Simulation summary

ordered Zr0.5Ti0.5GeO4 in I-4 | r²SCAN (remark: doubtful) | m_e* 7.80 mₑ
C4H12Br4FeP in F-43m, at 1 GPa | rVV10 | m_e* 9.17 mₑ
LuInCl6 in C2/c | vdW-DF-cx | m_e* 1.05 mₑ
In2Al2STe3 in P3m1 | PBEsol+D3(BJ) | m_e* 0.16 mₑ
C7H5NO5 in P-1, +0.75% biaxial strain in the (001) plane | rVV10 | m_e* 3.42 mₑ
β-tridymite SiO2 in P63/mmc, +2.4% shear strain between [1-100] and [0001] | BLYP | m_e* 0.61 mₑ; vs experiment: SiO2 (amorphous): electron mass = 0.5 m_e (film, tunnelling effective mass, thermally grown thin oxide, Fowler-Nordheim tunnelling)
Cs2CuAuCl6 in I4/mmm | HSE | m_e* 0.70 mₑ
In3Al2P2As3 in Imm2 | r²SCAN | m_e* 0.09 mₑ
RbSrCl3 in P4/mbm | r²SCAN | m_e* 0.44 mₑ
Ga6AlAsSb6 in Imm2 | r²SCAN | m_e* 0.04 mₑ
Pb3CdSnTe5 in R3m | SG4 | m_e* 0.12 mₑ
Pb3SeTe2 in P-3m1 | GGA-PBEsol (remark: doubtful) | m_e* 0.15 mₑ